Calculated properties

MgHgSi2P4 [I-4] / GLLB-SC (remark: doubtful) / reciprocal of the direction-averaged inverse hole effective mass 0.446 mₑ
MgZnGeSiP4 [I-4] / r2SCAN+D3(BJ)-ATM / reciprocal of the direction-averaged inverse hole effective mass 0.342 mₑ / highest phonon frequency at q = 0 for the cell used in the calculation 467.7 cm-1 / energy of mixing ΔE_mix (reference states: Zn₂GeSiP₄ and Mg₂GeSiP₄, both in space group I-4) 17.57 meV/atom
Rb₃Sc₃Te₄Se₂ [C2/m] / PBEsol / reciprocal of the direction-averaged inverse hole effective mass 0.307 mₑ / polycrystalline shear modulus in the Voigt-Reuss-Hill approximation 20.63 GPa / Hill Young's modulus E_H 51.63 GPa / highest phonon frequency at q = 0 for the cell used in the calculation 246.2 cm-1 / energy of mixing ΔE_mix (reference states: RbScTe₂ and RbScSe₂, both in space group R-3m) 12.83 meV/atom / Poisson's ratio (Voigt–Reuss–Hill average) 0.251
NaAg3HfS4 [P-43m] / LDA / reciprocal of the direction-averaged inverse hole effective mass 0.667 mₑ
Cs₃NbSe₃Te [R3m] / r2SCAN+D3(BJ) / reciprocal of the direction-averaged inverse hole effective mass 1.753 mₑ / highest phonon frequency at q = 0 for the cell used in the calculation 318.3 cm-1
KScS2 [P-3m1] / LDA / reciprocal of the direction-averaged inverse hole effective mass 0.445 mₑ / polycrystalline shear modulus in the Voigt-Reuss-Hill approximation 34.70 GPa / Hill Young's modulus E_H 87.10 GPa / c11 109.2 GPa / c12 37.50 GPa
HfGeO₄ [P2₁2₁2] / r2SCAN / reciprocal of the direction-averaged inverse hole effective mass 1.544 mₑ
CaPbCdO₂Cl₂ [Cm] / PBEsol (remark: doubtful) / reciprocal of the direction-averaged inverse hole effective mass 0.956 mₑ
ordered Al₀.₇₅In₀.₂₅Se₂ [Cm] / PBEsol+D3(BJ) / reciprocal of the direction-averaged inverse hole effective mass 0.590 mₑ
Cs₂PoBrCl₅ [I4mm] / r2SCAN / reciprocal of the direction-averaged inverse hole effective mass 2.197 mₑ / highest phonon frequency at q = 0 for the cell used in the calculation 275.6 cm-1 / energy of mixing ΔE_mix (reference states: Cs₂PoBr₆ and Cs₂PoCl₆, both in space group Fm-3m) 2.598 meV/atom
ScAgS₂ [P-42₁m] / TM / reciprocal of the direction-averaged inverse hole effective mass 0.549 mₑ
AgAlSnS₄ [I-4] / LDA / reciprocal of the direction-averaged inverse hole effective mass 0.444 mₑ / polycrystalline shear modulus in the Voigt-Reuss-Hill approximation 20.14 GPa / Hill Young's modulus E_H 51.82 GPa / c11 56.45 GPa / c12 25.04 GPa
YTl₂BiSe₂S₂ [P2/m] / r2SCAN / reciprocal of the direction-averaged inverse hole effective mass 0.463 mₑ / highest phonon frequency at q = 0 for the cell used in the calculation 243.1 cm-1 / energy of mixing ΔE_mix (reference states: YTl₂BiS₄ and YTl₂BiSe₄, both in space group P2/m) 1.901 meV/atom
RbZnAuS2 [Cmme] / vdW-DF-C09 (remark: doubtful) / reciprocal of the direction-averaged inverse hole effective mass 0.405 mₑ
CsNaNb₂O₆ [Pm] / r2SCAN (remark: doubtful) / reciprocal of the direction-averaged inverse hole effective mass 1.614 mₑ
Sr₂ScSbO₆ [I4/m] / r2SCAN (remark: doubtful: two programs disagree under PBEsol) / reciprocal of the direction-averaged inverse hole effective mass 1.810 mₑ
MgZn₂Se₃ [P3m1] / PBEsol / reciprocal of the direction-averaged inverse hole effective mass 0.282 mₑ / polycrystalline shear modulus in the Voigt-Reuss-Hill approximation 22.07 GPa / Hill Young's modulus E_H 58.86 GPa / c11 95.06 GPa / c12 42.99 GPa
Ca2H2BrI [P4mm] / PBEsol / reciprocal of the direction-averaged inverse hole effective mass 0.637 mₑ / polycrystalline shear modulus in the Voigt-Reuss-Hill approximation 15.61 GPa / Hill Young's modulus E_H 37.28 GPa / c11 80.67 GPa / c12 11.04 GPa
RbCsZnO₂ [I4mm] / HSE06 (remark: doubtful) / reciprocal of the direction-averaged inverse hole effective mass 1.964 mₑ
Mg₂Zn₃SSe₄ [R3m] / vdW-DF2 / reciprocal of the direction-averaged inverse hole effective mass 0.322 mₑ
GaAl2P2Sb [Imm2] / mBEEF / reciprocal of the direction-averaged inverse hole effective mass 0.253 mₑ
CsBiIn2Br6 [R3] / WC / reciprocal of the direction-averaged inverse hole effective mass 0.909 mₑ / c11 15.19 GPa / c12 15.01 GPa / c13 11.81 GPa / c33 14.55 GPa
ordered Sr₀.₅Ba₀.₅O₂ [C2/m] / WC / reciprocal of the direction-averaged inverse hole effective mass 3.075 mₑ
Ga₄SeSTe₄ [P1] / WC / reciprocal of the direction-averaged inverse hole effective mass 0.352 mₑ